Simulation summary

NiCuAl(11-20) slab (space group P3m1), slab thickness = 6.6 Å by PBEsol -> N(E) within ~0.2 eV of EF 0.781 states/eV per atom
TiAu, (110)-oriented film, ~7 Å thick, outermost Au replaced by Pt by PBE -> N(E) within ~0.2 eV of EF 1.115 states/eV per atom, spin polarization near EF 20.46 %, maximum local spin moment 0.468 μ_B
tetragonal BaNi2As2 (space group I4/mmm) by r2SCAN -> N(E) within ~0.2 eV of EF 0.714 states/eV per atom
hexagonal close-packed Y(11-20) slab, slab thickness = 9.0 Å by PBE -> N(E) within ~0.2 eV of EF 1.962 states/eV per atom
Tl(1 1 1) slab (space group Im-3m), slab thickness = 5.7 Å by RPBE (remark: doubtful) -> N(E) within ~0.2 eV of EF 0.571 states/eV per atom
WMoC2 (space group Imm2), (100) surface, 7.3 Å film by PBE -> N(E) within ~0.2 eV of EF 0.403 states/eV per atom
Heusler TiFe2Sn(1 1 0) slab (space group Fm-3m), slab thickness = 8.4 Å by WC (remark: doubtful) -> N(E) within ~0.2 eV of EF 1.100 states/eV per atom
Cu3Sn(0001) slab (space group P63/mmc), slab thickness = 8.5 Å by rSCAN -> N(E) within ~0.2 eV of EF 0.271 states/eV per atom
ZrTiN2(11-20) slab (space group P-6m2), slab thickness = 4.6 Å by PW91 -> N(E) within ~0.2 eV of EF 0.673 states/eV per atom
HfWO4 (space group P4/mmm), (101) surface, 8.6 Å film by PBE -> N(E) within ~0.2 eV of EF 0.553 states/eV per atom
WMo2(0 0 1) slab (space group Cmcm), slab thickness = 8.9 Å by r2SCAN -> N(E) within ~0.2 eV of EF 0.822 states/eV per atom
HfTa2C3(0 0 1) slab (space group I4/mmm), slab thickness = 13.5 Å by PBE -> N(E) within ~0.2 eV of EF 0.320 states/eV per atom
Ru2Ir, (0001)-oriented film, parent-cubic {111} orientation, with a thickness of about 13 Å by RPBE -> N(E) within ~0.2 eV of EF 1.166 states/eV per atom
RuZnB4(1 1 0) slab (space group Pmm2), slab thickness = 7.3 Å by PBE -> N(E) within ~0.2 eV of EF 0.267 states/eV per atom
Nb (space group Im-3m), (001) surface, 9.8 Å film by PBEsol -> N(E) within ~0.2 eV of EF 1.027 states/eV per atom
Fe2S3 (space group R-3c), (0001) surface, 4.6 Å film by PBE (remark: doubtful) -> N(E) within ~0.2 eV of EF 1.214 states/eV per atom
C40 NbSi2 (space group P6422), (0001) surface, 13.1 Å film by r2SCAN -> N(E) within ~0.2 eV of EF 0.595 states/eV per atom
ZrN(10-10) slab (space group P63/mmc), slab thickness = 5.5 Å by PBE -> N(E) within ~0.2 eV of EF 0.411 states/eV per atom
L21 Co2MnSi(1 1 0) slab, slab thickness = 5.8 Å by PBE -> N(E) within ~0.2 eV of EF 0.806 states/eV per atom, spin polarization near EF 13.07 %, maximum local spin moment 3.254 μ_B
Zr2SiGe(0 1 0) slab (space group Pmn21), slab thickness = 7.0 Å by PBEsol (remark: doubtful) -> N(E) within ~0.2 eV of EF 0.497 states/eV per atom
CaGa (space group Cmcm) by PBEsol -> N(E) within ~0.2 eV of EF 0.470 states/eV per atom
TiGeSi, (001)-oriented film, around 9 Å in thickness, indices relative to the ordered structure's axes by SCAN -> N(E) within ~0.2 eV of EF 0.745 states/eV per atom
NbN, (10-10)-oriented film, ~8 Å thick, outermost Nb replaced by Ta by LDA -> N(E) within ~0.2 eV of EF 0.490 states/eV per atom
PaSO (space group F-43m) by optB86b-vdW -> N(E) within ~0.2 eV of EF 1.467 states/eV per atom, Fermi velocity averaged over the Fermi surface 1.333 10⁵ m/s